Computed values

compound	case	method	remark	log10 of the gas-surface reaction rate in s⁻¹ per free site at a reactant gas pressure of 1 Torr and 100 °C	log10 of the gas-surface reaction rate in s⁻¹ per free site at a reactant gas pressure of 1 Torr and 200 °C	log10 of the gas-surface reaction rate in s⁻¹ per free site at a reactant gas pressure of 1 Torr and 300 °C	log10 of the gas-surface reaction rate in s⁻¹ per free site at a reactant gas pressure of 1 Torr and 400 °C
α-cristobalite SiO₂(101) with single silanols (one OH per surface Si) at 4.9 per nm²	reaction O-Si(SiCl3)Cl2* + H → O-Si(SiCl3)Cl* + HCl (ligand's removal by a hydrogen atom; following O-H* + Si2Cl6 → O-Si(SiCl3)Cl2* + HCl; the grafted Si is bonded to one O of the surface; SiCl3 = trichlorosilyl), 1.63 nm² slab cell	transition-state theory on rev-vdW-DF2//r2SCAN+rVV10	not checked against measurements	1.1	2.0	2.6	3.1